Computed values

Crystal & Case & Method & Remark & Sample-to-sample standard deviation of E_form at the most favourable site, charge state +1 [eV] & Sample-to-sample standard deviation of the defect formation energy at the lowest-energy site (q = -1, only hydride configurations counted at q = -1) [eV] \\
\hline
low-density a-InGaZnO4 (5.53 g/cm³) with interstitial H & Fermi level at the conduction band edge, relative to ½H2 & HISS & a learned potential made the glass; not checked against measurements & 0.16 & 0.29 \\
interstitial hydrogen in amorphous indium gallium zinc oxide (In:Ga:Zn = 2:3:1) & Fermi level at the conduction band edge, relative to ½H2 & HSE06 (relaxed in HSE06) & a learned potential made the glass; not checked against measurements & 0.19 & 0.19 \\
interstitial H in amorphous In-Ga-Zn oxide (In:Ga:Zn = 2:1:3) & Fermi level at the conduction band minimum, against ½H2 & HSE06 (relaxed in HSE06) & a learned potential made the glass; not checked against measurements & 0.16 & 0.15 \\
H interstitial in amorphous In-Ga-O (In:Ga = 1:5) & Fermi level at the conduction band edge, relative to ½H2 & HSE06 (relaxed in HSE06) & a learned potential made the glass; not checked against measurements & 0.20 & 0.22 \\
interstitial H in amorphous In-Ga-Zn oxide (In:Ga:Zn = 4:1:1) & Fermi level at the conduction band minimum, against ½H2 & HSE06 (relaxed in HSE06) & a learned potential made the glass; not checked against measurements & 0.22 & 0.15 \\
H interstitial in amorphous Ga-Zn-O (Ga:Zn = 1:1) & Fermi level at the conduction band edge, relative to ½H2 & HSE06 & a learned potential made the glass; not checked against measurements & 0.07 & 0.30 \\